HISS predicts that a (100) film of Fe2Pt2Ni5 (about 12 Å thick (on the ordered crystal's own axes), with Pd for the outermost Ni) has a density of states within about 0.2 eV of the Fermi level of 0.280 states/eV per atom, a spin polarisation near the Fermi level of -5.68 % and a largest spin moment on one atom of 3.332 μB.

HISS gives the (100) facet of CaIn2Ga2 in I4/mmm, No. 139 (9.1-Å-thick slab) a density of states within about 0.2 eV of the Fermi level of 0.349 states/eV per atom.